r2SCAN meta-GGA gives the (311) surface plane of CaGa3LaOS6 in #35 a surface energy σ of 0.70 J/m2.